r²SCAN predicts that intermetallic Sr2Ag5Zn12 (#166) has a 4d-projected local density of states at the Fermi level per eV per strontium atom of 1.04, a 4d-projected local density of states at the Fermi level per eV per silver atom of 0.044 and a 3d-projected local density of states at the Fermi level per eV per zinc atom of 0.007.
HSE predicts that C4H6LiN3O6 (#2) has a calculated electronic band gap of 5.0 eV.
r²SCAN predicts that intermetallic TaNb2In (#123) has an unscreened plasma frequency of 3.55 eV, a root-mean-square Fermi velocity of 4.22 ×10⁵ m/s, a ρ_0 × λ of 18.1 ×10⁻¹⁶ Ω m², a lowest Drude plasma frequency of 3.13 eV, a largest principal plasma frequency of 4.26 eV and a ρλ product along the best axis of 12.4 ×10⁻¹⁶ Ω m².
r2SCAN + SOC predicts that intermetallic MgV4Rh5 (#123) has a MCA constant of 0.26 MJ/m³ and an E_MAE of 0.057 meV per magnetic atom.